At the PBEsol+DMFT level, tetragonal intermetallic TaVCu₆Zn₄ in I4/mmm (at a pressure of 5 GPa) shows a largest long-lived d-shell local moment in the paramagnetic state of 0.512 μB, a largest equal-time local magnetic moment of any d shell of 1.958 μB and a quasiparticle mass enhancement 1/Z of 1.169.
At the PBEsol+DMFT level, orthorhombic intermetallic RhAuAg₄ in Pmmm shows a largest long-lived d-shell local moment in the paramagnetic state of 0.287 μB, a largest equal-time local magnetic moment of any d shell of 1.190 μB and a quasiparticle mass enhancement 1/Z of 1.344.
According to PBEsol+DMFT, Ti3Cu4 in I4/mmm (+1% biaxial strain in the (001) plane) has a largest long-lived d-shell local moment in the paramagnetic state of 0.362 μB, a largest equal-time local magnetic moment of any d shell of 1.698 μB and a quasiparticle mass enhancement 1/Z of 1.336.
According to PBEsol+DMFT, Ta3W2Co in P4/mmm has a largest long-lived d-shell local moment in the paramagnetic state of 0.419 μB, a largest equal-time local magnetic moment of any d shell of 1.524 μB and a quasiparticle mass enhancement 1/Z of 1.233.